First-principles data

ωB97M-V//ωB97X-D3(BJ) predicts that the gas-phase ion-pair formation e⁻ + SeCl(OtBu) → SeCl⁻ + OtBu⁺ (rearranged) + e⁻ (remark: not checked against measurements) has a thermochemical threshold energy at 0 K of 5.79 eV. PBE0-D3(BJ)//ωB97X-D3(BJ) predicts that the gas-phase ion-pair formation e⁻ + In(NMe2)3 → In(NMe2)2⁻ + NMe2⁺ (rearranged) + e⁻ (remark: not checked against measurements) has a thermochemical threshold energy at 0 K of 6.10 eV. B2GP-PLYP-D3(BJ)//ωB97X-D3(BJ) gives the gas-phase dissociative ionization e⁻ + YEt2(OH) → YEt(OH)⁺ (rearranged) + C2H5 + 2 e⁻ (remark: not checked against measurements) a thermochemical threshold energy at 0 K of 8.00 eV. r2SCAN-D4//ωB97X-D3(BJ) gives the gas-phase ion-pair formation e⁻ + Ru(acac)2(cod) → Ru(acac)(cod)⁺ + acac⁻ + e⁻ (acac: acetylacetonato, cod: 1,5-cyclooctadiene) (remark: not checked against measurements) a thermochemical threshold energy at 0 K of 6.56 eV. CCSD(T)//ωB97X-D3(BJ) predicts that the gas-phase ion-pair formation e⁻ + SbH2(OtBu) → SbH(OtBu)⁺ + H⁻ + e⁻ (remark: not checked against measurements) has a thermochemical threshold energy at 0 K of 9.35 eV. r2SCAN-D4//ωB97X-D3(BJ) gives the gas-phase dissociative ionization e⁻ + PCl2(NiPr2) → PCl(NiPr2)⁺ + Cl + 2 e⁻ (remark: not checked against measurements) a thermochemical threshold energy at 0 K of 9.85 eV. CCSD(T)//ωB97X-D3(BJ) gives the gas-phase dissociative ionization e⁻ + Ti(NMe2)(OH) → Ti(OH) + NMe2⁺ (rearranged) + 2 e⁻ (remark: not checked against measurements; a ground state's spin is unsure) a thermochemical threshold energy at 0 K of 9.63 eV. B2GP-PLYP-D3(BJ)//ωB97X-D3(BJ) gives the gas-phase dissociative electron attachment e⁻ + MnCp(CO)(NCMe) → Mn(CO)(NCMe) + Cp⁻ (NCMe: acetonitrile) (remark: not checked against measurements; a ground state's spin is unsure; spin-contaminated) a thermochemical threshold energy at 0 K of 1.47 eV. r2SCAN-D4//ωB97X-D3(BJ) gives the gas-phase dissociative electron attachment e⁻ + PtCl2(PMe3) → PtCl(PMe3)⁻ + Cl (remark: not checked against measurements) a thermochemical threshold energy at 0 K of 1.24 eV.